* layered hexagonal (held flat) Al0.67Sc0.33N with Ga on 16.7% of the cation sites, clamped to the wurtzite phase's (0001) plane at -1% biaxial strain, one quasi-random Al24Sc16Ga8N48 cell: r²SCAN+rVV10 mean net Bader charge of Al 2.51 e, mean net Bader charge of Sc 1.85 e, mean net Bader charge of Ga 1.69 e, mean net Bader charge of N -2.15 e